Calculated properties

1. double perovskite Sr2SmSbO6: r2SCAN me* 0.47 m_e